Calculations on a self-supporting film (orientation (0001), thickness 0.85 nm) of Ru (elemental ruthenium) (P6_3/mmc) (4-monolayer film, J ∥ [1-100], 300 K) with PBEsol + non-self-consistent spin-orbit coupling on rescaled r2SCAN geometries (remark: not checked against measurements) yield a ballistic conductance per width of 19.8 G₀/nm, a ballistic conductance per cross-sectional area of 1.81 ×10¹⁵ S/m², a ratio to the bulk's ballistic conductance per area of 1.29 and a ratio to the bulk's conductivity (at the same constant relaxation time) of 0.984.
With PBEsol on rescaled r2SCAN geometries, we obtain for a self-supporting film (orientation (110), thickness 0.67 nm) of Rh (elemental rhodium) (Fm-3m) (5-monolayer film, J ∥ [1-10], 300 K) (remark: not checked against measurements; functionals differ widely on its moments) a ballistic conductance per width of 16.0 G₀/nm, a ballistic conductance per cross-sectional area of 1.86 ×10¹⁵ S/m², a ratio to the bulk's ballistic conductance per area of 0.800 and a ratio to the bulk's conductivity (at the same constant relaxation time) of 0.572.
Calculations on a self-supporting film (orientation (111), thickness 0.61 nm) of CoSi2 (cobalt disilicide) (Fm-3m) (6-atomic-layer slab, both surfaces Si-terminated, unrelaxed spacing of 0.77 Å to the subsurface Co layer, T = 300 K, transport along [1-21]) with PBEsol on rescaled r2SCAN geometries (remark: not checked against measurements) yield a ballistic conductance per width (Fermi level shifted by -0.2 eV) of 9.79 G₀/nm, a ballistic conductance per width (Fermi level shifted by -0.1 eV) of 9.00 G₀/nm, a ballistic conductance per width (Fermi level shifted by +0.1 eV) of 7.22 G₀/nm and a ballistic conductance per width (Fermi level shifted by +0.2 eV) of 6.19 G₀/nm.
With GGA-PBEsol, we obtain for a free-standing 1 nm thick (111) film of Co (Fm-3m) (5 atomic layers, 300 K, current along [10-1]) (remark: not checked against measurements; a lower magnetic state may have been missed) a ballistic conductance per width of 18.2 G₀/nm, a ballistic conductance per cross-sectional area of 1.41 ×10¹⁵ S/m², a ratio to the bulk's ballistic conductance per area of 0.850, a ratio to the bulk's conductivity (at the same constant relaxation time) of 0.795 and a share of the ballistic conductance in the majority spin channel of 38 %.
With r²SCAN, we obtain for a self-supporting film (orientation (0001), thickness 1.88 nm) of TaN (tantalum(III) nitride) (P-6m2) (13 atomic layers thick, Ta-terminated top and bottom, current in the [1-100] direction at 300 K) (remark: not checked against measurements; magnetic here, unlike the bulk, perhaps spuriously; functionals differ widely on its moments; another spin state competes) a ballistic conductance per width of 6.50 G₀/nm, a ballistic conductance per cross-sectional area of 0.268 ×10¹⁵ S/m², a ratio to the bulk's ballistic conductance per area of 7.50, a ratio to the bulk's conductivity (at the same constant relaxation time) of 7.64 and a share of the ballistic conductance in the majority spin channel of 19 %.
With r²SCAN, we obtain for a self-supporting film (orientation (110), thickness 1.89 nm) of RhAl (rhodium aluminide) (Pm-3m) (9-monolayer film, J ∥ [1-10], 300 K) (remark: not checked against measurements) a ballistic conductance per width (Fermi level shifted by -0.2 eV) of 8.58 G₀/nm, a ballistic conductance per width (Fermi level shifted by -0.1 eV) of 7.99 G₀/nm, a ballistic conductance per width (Fermi level shifted by +0.1 eV) of 8.83 G₀/nm and a ballistic conductance per width (Fermi level shifted by +0.2 eV) of 10.2 G₀/nm.
With RPBE on rescaled r2SCAN geometries, we obtain for a self-supporting film (orientation (111), thickness 0.78 nm) of IrAl (Pm-3m) (9 atomic layers thick, Al-terminated top and bottom, current in the [10-1] direction at 300 K) (remark: not checked against measurements) a ballistic conductance per width of 5.87 G₀/nm, a ballistic conductance per cross-sectional area of 0.578 ×10¹⁵ S/m², a ratio to the bulk's ballistic conductance per area of 1.80 and a ratio to the bulk's conductivity (at the same constant relaxation time) of 1.52.
With PBEsol on rescaled r2SCAN geometries, we obtain for a self-supporting film (orientation (110), thickness 0.67 nm) of Mo (molybdenum) (Im-3m) (3 atomic planes, ordered array of 7.1 N adatoms per nm² on the upper surface, at 300 K, current flow in the [1-1-1] direction) (remark: not checked against measurements) a ballistic conductance per width (Fermi level shifted by -0.2 eV) of 9.27 G₀/nm, a ballistic conductance per width (Fermi level shifted by -0.1 eV) of 8.98 G₀/nm, a ballistic conductance per width (Fermi level shifted by +0.1 eV) of 9.09 G₀/nm and a ballistic conductance per width (Fermi level shifted by +0.2 eV) of 9.22 G₀/nm.
Calculations on a self-supporting film (orientation (111), thickness 3.91 nm) of Al (aluminium) (Fm-3m) (17-monolayer film, J ∥ [10-1], 300 K) with RPBE on rescaled r2SCAN geometries (remark: not checked against measurements) yield a ballistic conductance per width of 60.5 G₀/nm, a ballistic conductance per cross-sectional area of 1.18 ×10¹⁵ S/m², a ratio to the bulk's ballistic conductance per area of 0.815 and a ratio to the bulk's conductivity (at the same constant relaxation time) of 0.672.
Calculations on a self-supporting film (orientation (10-10), thickness 0.84 nm) of MoP (molybdenum monophosphide) (P-6m2) (6-atomic-layer slab with inequivalent surfaces, ordered Cl overlayer adsorbed on the P-terminated top at a coverage of 9.7 atoms nm⁻², current in the [0001] direction at 300 K) with r²SCAN (remark: not checked against measurements; the adsorbed atoms are so close that they probably repel and overlap) yield a ballistic conductance per width (Fermi level shifted by -0.2 eV) of 7.42 G₀/nm, a ballistic conductance per width (Fermi level shifted by -0.1 eV) of 7.95 G₀/nm, a ballistic conductance per width (Fermi level shifted by +0.1 eV) of 6.89 G₀/nm and a ballistic conductance per width (Fermi level shifted by +0.2 eV) of 5.79 G₀/nm.
With RPBE on rescaled r2SCAN geometries, we obtain for a free-standing 0.77 nm thick (100) film of Ir (Fm-3m) (4 atomic layers, with 6.7 Cl atoms/nm² adsorbed in an ordered layer on the top face, 300 K, current along [001]) (remark: not checked against measurements) a ballistic conductance per width (Fermi level shifted by -0.2 eV) of 15.8 G₀/nm, a ballistic conductance per width (Fermi level shifted by -0.1 eV) of 14.9 G₀/nm, a ballistic conductance per width (Fermi level shifted by +0.1 eV) of 13.8 G₀/nm and a ballistic conductance per width (Fermi level shifted by +0.2 eV) of 12.4 G₀/nm.
Calculations on a free-standing 0.46 nm thick (110) film of TiSi2 (Cmcm) (8 atomic layers, both faces Si-terminated and cut 0.40 Å above the next Si layer, 300 K, current along [1-10]) with r²SCAN (remark: not checked against measurements) yield a ballistic conductance per width (Fermi level shifted by -0.2 eV) of 2.15 G₀/nm, a ballistic conductance per width (Fermi level shifted by -0.1 eV) of 3.19 G₀/nm, a ballistic conductance per width (Fermi level shifted by +0.1 eV) of 4.09 G₀/nm and a ballistic conductance per width (Fermi level shifted by +0.2 eV) of 3.33 G₀/nm.